Calculated properties

* subsurface O migration toward the (100) surface of Pd, 1.6 O atoms/nm², from the lowest-energy site at a depth of 2.15–4.3 Å to the lowest-energy site within 2.15 Å below the surface: r2SCAN+rVV10 on rescaled rev-vdW-DF2 geometries (remark: not checked against measurements; not the effective barrier, as the route passes a lower minimum that would trap the atom) energy of the saddle point relative to the starting site (without zero-point energy) 0.82 eV
* inward diffusion of B at the Si-terminated (021) face of the C49 phase of TiSi<sub>2</sub>, axes a < c < b, 1.2 B atoms/nm², from its most stable site up to 2.37 Å deep to that 2.37 to 4.73 Å deep: r2SCAN+rVV10 on rescaled rev-vdW-DF2 geometries (remark: not checked against measurements; the real surface would probably be partly covered by its own adatoms; metastable, as a structure with a displaced host atom lies lower; the saddle leads to a state with a displaced host atom; not the effective barrier, as the route passes a lower minimum that would trap the atom) energy of the saddle point relative to the starting site (without zero-point energy) 1.12 eV
* outward Cl diffusion at CoSi<sub>2</sub>(110) (Co/Si termination), 1.2 Cl atoms/nm², from the lowest-energy site at a depth of 2.15–4.3 Å to the lowest-energy site within 2.15 Å below the surface: BEEF-vdW on rescaled rev-vdW-DF2 geometries (remark: not checked against measurements; metastable, as a structure with a displaced host atom lies over 1 eV lower; a lower route may have been missed; the saddle leads to a state with a displaced host atom; not the effective barrier, as the route passes a lower minimum that would trap the atom) energy of the saddle point relative to the starting site (without zero-point energy) 0.56 eV
* F out-diffusion at Al-terminated RuAl(100), F_sub → F_ads between lowest-energy sites, starting depth ≤ 2.15 Å, weakest-bound of 7 adatoms per cell (9.8 nm⁻²), the rest coadsorbed: rev-vdW-DF2 (remark: not checked against measurements; the saddle leads to a state with another adatom moved; not the effective barrier, as the route passes a lower minimum that would trap the atom) energy of the saddle point relative to the starting site (without zero-point energy) 0.05 eV
* P in-diffusion at Al/Sc-terminated Al<sub>3</sub>Sc(111), 1.1 P atoms/nm², from the lowest-energy site within 2.15 Å below the surface to the lowest-energy site at a depth of 2.15–4.3 Å: rev-vdW-DF2 (remark: not checked against measurements; a host atom moved far off its site; metastable, as a structure with a displaced host atom lies over 1 eV lower; the saddle leads to a state with a displaced host atom; not the effective barrier, as the route passes a lower minimum that would trap the atom) energy of the saddle point relative to the starting site (without zero-point energy) 1.10 eV
* outward diffusion of P at the Si/Ti-terminated TiSi(210) surface, axes b < c < a, 1.0 P atoms/nm², from its most stable site up to 2.15 Å deep to that on the surface: BEEF-vdW on rescaled rev-vdW-DF2 geometries (remark: not checked against measurements; metastable, as a structure with a displaced host atom lies over 1 eV lower; a lower route may have been missed; the saddle leads to a state with a displaced host atom; not the effective barrier, as the route passes a lower minimum that would trap the atom) energy of the saddle point relative to the starting site (without zero-point energy) 0.17 eV
* outward H diffusion at CoSi(100) (Co/Si termination), 8 H adatoms per cell (10.3 per nm²), the least tightly bound one going from its lowest-energy absorbed state 2.15–4.3 Å deep to the lowest-energy one up to 2.15 Å deep, the rest staying on the surface: rev-vdW-DF2 (remark: not checked against measurements; metastable, as a structure with two adatoms bonded lies lower; a lower minimum on the inner side makes the barrier from there higher; not the effective barrier, as the route passes a lower minimum that would trap the atom) energy of the saddle point relative to the starting site (without zero-point energy) 0.49 eV
* O out-diffusion at Si-terminated ZrSi<sub>2</sub>(021), axes c < a < b, 1.6 O atoms/nm², from its most stable site 2.58 to 5.16 Å deep to that up to 2.58 Å deep: RPBE on rescaled rev-vdW-DF2 geometries (remark: not checked against measurements; not the effective barrier, as the route passes a lower minimum that would trap the atom) energy of the saddle point relative to the starting site (without zero-point energy) 0.66 eV
* Cl out-diffusion at Si-terminated IrSi(011), in the b < a < c setting, Cl surface density 1.3 atoms/nm², from the most stable site in the top 2.15 Å to the most stable adsorbed site: BEEF-vdW on rescaled rev-vdW-DF2 geometries (remark: not checked against measurements; a host atom moved far off its site; metastable, as a structure with a displaced host atom lies over 1 eV lower; a whole plane shifted sideways, so it may depend on the slab's size; a lower minimum on the inner side makes the barrier from there higher; the saddle leads to a state with a displaced host atom; not the effective barrier, as the route passes a lower minimum that would trap the atom) energy of the saddle point relative to the starting site (without zero-point energy) 0.40 eV
* O out-diffusion at the Si-terminated hexagonal MoSi<sub>2</sub>(10-11) surface, O_sub → O_ads between lowest-energy sites, starting depth ≤ 2.15 Å, weakest-bound of 4 adatoms per cell (5.6 nm⁻²), the rest coadsorbed: r2SCAN+rVV10 on rescaled rev-vdW-DF2 geometries (remark: not checked against measurements; the saddle leads to a state with a displaced host atom; not the effective barrier, as the route passes a lower minimum that would trap the atom) energy of the saddle point relative to the starting site (without zero-point energy) 0.12 eV
* subsurface O migration toward the (111) surface of Pt, 5 O adatoms per cell (10.6 per nm²), the least tightly bound one going from its lowest-energy absorbed state 2.15–4.3 Å deep to the lowest-energy one up to 2.15 Å deep, the rest staying on the surface: RPBE on rescaled rev-vdW-DF2 geometries (remark: not checked against measurements; the layer reconstructs the surface, and other reconstructions may be lower; a whole plane shifted sideways, so it may depend on the slab's size; metastable, as a structure with a displaced host atom lies lower; the saddle leads to a state with a displaced host atom; not the effective barrier, as the route passes a lower minimum that would trap the atom) energy of the saddle point relative to the starting site (without zero-point energy) 0.18 eV
* inward N diffusion at stepped Ru(10-15), most weakly bound atom of a 4.9 atoms/nm² N adlayer (5 per cell), the rest remaining adsorbed, from its most stable subsurface site within 2.15 Å of the surface to its most stable site at a depth of 2.15–4.3 Å: RPBE on rescaled rev-vdW-DF2 geometries (remark: not checked against measurements; not the effective barrier, as the route passes a lower minimum that would trap the atom) energy of the saddle point relative to the starting site (without zero-point energy) 2.32 eV
* inward phosphorus diffusion at PtSi(011) (Si-terminated), in the b < a < c setting, P surface density 1.3 atoms/nm², from the most stable site in the top 2.37 Å to the most stable site 2.37 to 4.73 Å below the surface: r2SCAN+rVV10 on rescaled rev-vdW-DF2 geometries (remark: not checked against measurements; metastable, as a structure with a displaced host atom lies over 1 eV lower; the saddle leads to a state with a displaced host atom; not the effective barrier, as the route passes a lower minimum that would trap the atom) energy of the saddle point relative to the starting site (without zero-point energy) 2.01 eV